First-principles data

At the DD-PBE0 on HSE06 geometries level, As on Si's site next to Zn on Si's site in diamond cubic Si (space group Fd-3m) (charge +1, spin 1, about C3v symmetry, nucleus: Si with 4 Si at 2.35 to 2.36 Å, 7.7 Å from the atom with the most spin, mean of 6 alike) (remark: the ground state is unsure; probably depends on the cell's size; the isotropic part lacks core polarization) shows an isotropic ²⁹Si hyperfine coupling a of -1.03 MHz and an axial ²⁹Si hyperfine coupling b (A∥ = a + 2b) of -1.10 MHz.